Computed values

Compound & System & Functional & Remark & Common logarithm of the reaction probability per surface collision from the gas phase at 300 °C, layer blocking not included \\
\hline
SiH$_2$I$_2$(ads) → SiHI$_2$(ads) + H(ads) on C54 TiSi$_2$(111) (Si termination, CH$_3$CH(CH$_3$)O precoverage 4.4 nm⁻²) & in-plane cell area 1.36 nm² & harmonic transition-state theory on optB88-vdW//rev-vdW-DF2 & the same calculation in rev-vdW-DF2 missed its lab check on clean surfaces' barriers; the layer has a lower arrangement that the search missed; the surface itself rearranges; counts from the reactant's rearranged layer; the top may be too high, as its layer is in a higher form than the reactant's; the search may have missed a lower arrangement of the layer & -18.7 \\
the reaction HBr* → Br* + H* on Al-terminated Al3Ti(110) precovered with 8.6 Br per nm² & 1.4 nm² cell & harmonic transition-state theory on RPBE//rev-vdW-DF2 & the layer has a lower arrangement that the search missed; the surface itself rearranges; counts from the reactant's rearranged layer; may include a further rebuilding of the surface & -16.7 \\
the reaction Co(tmeda)Cl2* → Co(CH3N(CH3)CH2CHN(CH3)CH3)Cl2* + H* on Si-terminated CoSi2(111) precovered with 6.1 I per nm² & 1.49 nm² cell, tmeda: tetramethylethylenediamine & harmonic transition-state theory on rev-vdW-DF2 & this method missed its lab check on clean surfaces' barriers; the barrier may be too high, as the path starts above the reactants' lowest state; the layer rearranges into a higher form than its reference, and a lower one may exist; the search may have missed a lower arrangement of the layer; may be too fast, as any rise to the separated fragments isn't counted & -22.4 \\
RuF4–F bond-breaking step RuF5* → RuF4* + F* on Al-terminated RuAl(100) with 2.8 CH3CH(CH2)CH3 nm⁻² preadsorbed & 1.07 nm² cell & harmonic transition-state theory on optB88-vdW//rev-vdW-DF2 & the same calculation in rev-vdW-DF2 missed its lab check on clean surfaces' barriers; any barrier to entering the layer is left out; may be too fast, as any rise to the separated fragments isn't counted & 0.0 \\
CH$_3$OH* → CH$_2$OH* + H* on Rh(111) with 1.3 hfac ligands per nm² preadsorbed & 1.57 nm² cell, hfac: hexafluoroacetylacetonate & harmonic transition-state theory on r²SCAN+rVV10//rev-vdW-DF2 & the same calculation in rev-vdW-DF2 missed its lab check on clean surfaces' barriers; any barrier to entering the layer is left out; the slab's lower magnetic state isn't used & 0.0 \\
HCHO* → CH$_2$* + O*, Ru(0001), 3.1 Me-amd nm⁻² precoverage & 1.59 nm² cell, Me-amd: N,N'-dimethylacetamidinate & harmonic transition-state theory on RPBE//rev-vdW-DF2 & any barrier to entering the layer is left out & -13.5 \\
the reaction SiHCl3* → SiCl3* + H* on Si-terminated Mo3Si(110) precovered with 8.9 Cl per nm² & 1.35 nm² cell & harmonic transition-state theory on RPBE//rev-vdW-DF2 & the layer rearranges into a higher form than its reference, and a lower one may exist; DFT didn't follow the whole path; may be too fast, as any rise to the separated fragments isn't counted & -43.6 \\
elementary step NH$_3$* → NH$_2$* + H* on EtCp-covered Ir(211) (1.6 EtCp nm⁻²) & in-plane cell area 1.82 nm² & harmonic transition-state theory on rev-vdW-DF2 & this method missed its lab check on clean surfaces' barriers; any barrier to entering the layer is left out & -0.1 \\